At the r²SCAN+rVV10 level, amorphous Se54Ga23S13Ge10 (remark: a learned potential made the glass) shows a mass density (ρ) of 4.233 g cm⁻³, an elastic modulus of 26.352 GPa, a CN_avg of 2.893, a bond length (mean) of 2.382 Å and an energy of formation from the elements of -0.394 eV/atom.
At the r²SCAN+rVV10 level, amorphous ZrO2-Al2O3-Ta2O5 (molar ratio 63.9:19.7:16.3) (remark: a learned potential made the glass) shows a κ_min (Cahill-Pohl, 300 K) of 1.1 W/(m·K), a high-temperature minimum thermal conductivity (Cahill model) of 1.2 W/(m·K), a longitudinal acoustic (LA) sound velocity vLA of 5.63 km s⁻¹ and a transverse speed of sound of 3.02 km s⁻¹.
According to r²SCAN+rVV10, amorphous Si0.62Al0.38O1.43N0.25 (remark: a learned potential made the glass; the cells have voids) has a cv (harmonic, 500 K) of 0.984 J/(g K) and a cv (harmonic, 600 K) of 1.05 J/(g K).
According to r²SCAN+rVV10, amorphous Te47Se34Ge19 (remark: a learned potential made the glass) has a mass density (ρ) of 5.02 g cm⁻³.
At the r²SCAN+rVV10 level, amorphous Te66Ge21Sb13 (remark: a learned potential made the glass; this method failed its lab check; its conductivities tend to be low) shows an Allen-Feldman thermal conductivity at room temperature of 0.140 W/(m·K) and a thermal diffusivity a (T = 300 K) of 0.119 mm²/s.
According to r²SCAN+rVV10, amorphous Se53Ge22As14Te11 (remark: a learned potential made the glass; this method failed its lab check; its conductivities tend to be low) has an Allen-Feldman thermal conductivity at room temperature of 0.139 W/(m·K) and a thermal diffusivity a (T = 300 K) of 0.110 mm²/s.
According to r²SCAN+rVV10, amorphous Ge40Se38Te22 (remark: a learned potential made the glass) has a high-frequency relative permittivity (ε∞) of 11.9 and a static dielectric constant ε0 of 22.5.
According to r²SCAN, amorphous Fe50Ni33P17 (remark: a learned potential made the glass) has a cv (harmonic, 100 K) of 0.251 J/(g K), a cv (harmonic, 150 K) of 0.341 J/(g K), a cv (harmonic, 200 K) of 0.389 J/(g K), a cv (harmonic, 250 K) of 0.416 J/(g K), a cv (harmonic, 300 K) of 0.432 J/(g K) and a cv (harmonic, 400 K) of 0.449 J/(g K).
At the r²SCAN+rVV10 level, amorphous In2O3-SnO2-WO3 (molar ratio 44.9:34.8:20.3) (remark: a learned potential made the glass) shows a mass density (ρ) of 6.918 g cm⁻³, an elastic modulus of 103.382 GPa, an average cation CN of 5.751, a bond length (mean) of 2.102 Å and an energy of formation from the elements of -1.870 eV/atom.
At the r²SCAN+rVV10 level, amorphous Al2O3-La2O3-HfO2 (molar ratio 36.6:26:37.4) (remark: a learned potential made the glass) shows a high-frequency relative permittivity (ε∞) of 3.57 and a static dielectric constant ε0 of 15.7.
At the r²SCAN+rVV10 level, amorphous ZrO2-La2O3-HfO2 (molar ratio 66.3:14.3:19.4) (remark: a learned potential made the glass) shows a κ_min (Cahill-Pohl, 300 K) of 0.90 W/(m·K), a high-temperature minimum thermal conductivity (Cahill model) of 1.0 W/(m·K), a longitudinal acoustic (LA) sound velocity vLA of 5.11 km s⁻¹ and a transverse speed of sound of 2.59 km s⁻¹.
According to r²SCAN, amorphous W58Ta37Y5 (remark: a learned potential made the glass; some cells are partly ordered) has a cv (harmonic, 500 K) of 0.138 J/(g K) and a cv (harmonic, 600 K) of 0.139 J/(g K).